{"formula": "Sr2Pt4Ga3Sb", "sg": "P-4m2", "xc": "r2SCAN", "remark": "metallic, and in good metals electrons carry most of the heat", "K/μ": 5.06, "v_l [km s⁻¹]": 3.57, "shear sound velocity [km s⁻¹]": 1.41, "Debye velocity [km s⁻¹]": 1.60, "Debye temperature θ_D [K]": 174, "minimal lattice thermal conductivity (k_min) [W m-1 K-1]": 0.47}
{"formula": "C9H18S2Te", "sg": "P21", "xc": "r²SCAN+rVV10", "K/μ": 2.40, "v_l [km s⁻¹]": 3.22, "shear sound velocity [km s⁻¹]": 1.66, "Debye velocity [km s⁻¹]": 1.86, "Debye temperature θ_D [K]": 262, "minimal lattice thermal conductivity (k_min) [W m-1 K-1]": 0.81}
{"formula": "ScTi9N9", "sg": "P-1", "xc": "r2SCAN", "remark": "metallic, and in good metals electrons carry most of the heat", "K/μ": 1.52, "v_l [km s⁻¹]": 9.69, "shear sound velocity [km s⁻¹]": 5.74, "Debye velocity [km s⁻¹]": 6.36, "Debye temperature θ_D [K]": 875, "minimal lattice thermal conductivity (k_min) [W m-1 K-1]": 2.5}
{"formula": "La2Mn3FeGe4", "sg": "P-4m2", "xc": "r2SCAN", "remark": "metallic, and in good metals electrons carry most of the heat", "K/μ": 1.48, "v_l [km s⁻¹]": 4.79, "shear sound velocity [km s⁻¹]": 2.86, "Debye velocity [km s⁻¹]": 3.16, "Debye temperature θ_D [K]": 350, "minimal lattice thermal conductivity (k_min) [W m-1 K-1]": 0.81}
{"formula": "Ag4AuZn5", "sg": "P4/mmm", "xc": "r2SCAN", "remark": "metallic, and in good metals electrons carry most of the heat", "K/μ": 4.97, "v_l [km s⁻¹]": 3.75, "shear sound velocity [km s⁻¹]": 1.49, "Debye velocity [km s⁻¹]": 1.69, "Debye temperature θ_D [K]": 202, "minimal lattice thermal conductivity (k_min) [W m-1 K-1]": 0.60}
{"formula": "Ti6PdZn", "sg": "Pm-3", "xc": "r2SCAN", "remark": "metallic, and in good metals electrons carry most of the heat", "K/μ": 2.51, "v_l [km s⁻¹]": 5.73, "shear sound velocity [km s⁻¹]": 2.92, "Debye velocity [km s⁻¹]": 3.28, "Debye temperature θ_D [K]": 386, "minimal lattice thermal conductivity (k_min) [W m-1 K-1]": 1.0}
{"formula": "OsC6N4H8Cl4", "sg": "P-1", "xc": "r²SCAN+rVV10", "K/μ": 2.18, "v_l [km s⁻¹]": 3.08, "shear sound velocity [km s⁻¹]": 1.64, "Debye velocity [km s⁻¹]": 1.83, "Debye temperature θ_D [K]": 238, "minimal lattice thermal conductivity (k_min) [W m-1 K-1]": 0.67}
{"formula": "Pd5Au", "sg": "Cmmm", "xc": "r2SCAN", "remark": "metallic, and in good metals electrons carry most of the heat", "K/μ": 3.78, "v_l [km s⁻¹]": 4.28, "shear sound velocity [km s⁻¹]": 1.89, "Debye velocity [km s⁻¹]": 2.13, "Debye temperature θ_D [K]": 256, "minimal lattice thermal conductivity (k_min) [W m-1 K-1]": 0.73}
{"formula": "Mg2In3CrS8", "sg": "R-3m", "xc": "r2SCAN", "K/μ": 2.50, "v_l [km s⁻¹]": 5.47, "shear sound velocity [km s⁻¹]": 2.79, "Debye velocity [km s⁻¹]": 3.13, "Debye temperature θ_D [K]": 334, "minimal lattice thermal conductivity (k_min) [W m-1 K-1]": 0.79}
{"formula": "Y8SiSe4S3", "sg": "R-3m", "xc": "r2SCAN", "remark": "metallic, and in good metals electrons carry most of the heat", "K/μ": 1.65, "v_l [km s⁻¹]": 5.43, "shear sound velocity [km s⁻¹]": 3.15, "Debye velocity [km s⁻¹]": 3.49, "Debye temperature θ_D [K]": 365, "minimal lattice thermal conductivity (k_min) [W m-1 K-1]": 0.80}
{"formula": "BaMgRhIn3", "sg": "Pmma", "xc": "r2SCAN", "remark": "metallic, and in good metals electrons carry most of the heat", "K/μ": 2.17, "v_l [km s⁻¹]": 3.36, "shear sound velocity [km s⁻¹]": 1.79, "Debye velocity [km s⁻¹]": 2.00, "Debye temperature θ_D [K]": 203, "minimal lattice thermal conductivity (k_min) [W m-1 K-1]": 0.45}
{"formula": "Ag2AlGeTe4", "sg": "Pmn21", "xc": "r²SCAN+rVV10", "remark": "metallic, and in good metals electrons carry most of the heat", "K/μ": 3.63, "v_l [km s⁻¹]": 3.30, "shear sound velocity [km s⁻¹]": 1.48, "Debye velocity [km s⁻¹]": 1.67, "Debye temperature θ_D [K]": 158, "minimal lattice thermal conductivity (k_min) [W m-1 K-1]": 0.35}
{"formula": "C7H14ClNO6", "sg": "P-1", "xc": "r²SCAN+rVV10", "K/μ": 2.48, "v_l [km s⁻¹]": 3.72, "shear sound velocity [km s⁻¹]": 1.91, "Debye velocity [km s⁻¹]": 2.13, "Debye temperature θ_D [K]": 306, "minimal lattice thermal conductivity (k_min) [W m-1 K-1]": 0.97}
{"formula": "orthorhombic BaF2", "xc": "r2SCAN", "K/μ": 2.91, "v_l [km s⁻¹]": 4.04, "shear sound velocity [km s⁻¹]": 1.96, "Debye velocity [km s⁻¹]": 2.20, "Debye temperature θ_D [K]": 251, "minimal lattice thermal conductivity (k_min) [W m-1 K-1]": 0.65, "measured": "BaF2 (fluorite, Fm-3m): longitudinal speed of sound 4.35 km/s (polycrystal), transverse speed of sound 2.284 km/s (298 K, Hill average, pulse superposition), Debye temperature 278.7 K (single crystal, 295 K, from elastic constants, from Hill average velocities, ultrasonic pulse)"}
{"formula": "LaFeO3 perovskite", "sg": "Pnma", "xc": "r²SCAN+U", "K/μ": 2.08, "v_l [km s⁻¹]": 6.61, "shear sound velocity [km s⁻¹]": 3.58, "Debye velocity [km s⁻¹]": 3.99, "Debye temperature θ_D [K]": 516, "minimal lattice thermal conductivity (k_min) [W m-1 K-1]": 1.4}
{"formula": "CaYSn6", "sg": "P4/mmm", "xc": "r2SCAN", "remark": "metallic, and in good metals electrons carry most of the heat", "K/μ": 2.40, "v_l [km s⁻¹]": 3.61, "shear sound velocity [km s⁻¹]": 1.87, "Debye velocity [km s⁻¹]": 2.09, "Debye temperature θ_D [K]": 209, "minimal lattice thermal conductivity (k_min) [W m-1 K-1]": 0.46}